First-principles data

Calculations on the gas-phase reaction Hf(CH3O)(MeCp)2(CH3) + Si(NH2)4 → Hf(MeCp)2(CH3)(NH2) + Si(NH2)3(OCH3) (second reactant: a molecular model of an amino group; surface modeled: silicon nitride) with PW6B95-D3(BJ)//ωB97X-D3(BJ) (remark: not checked against measurements) yield a transition-state enthalpy at 298 K (relative to the separated reactants, singlet path, step 2 of 2) of 31.1 kJ/mol.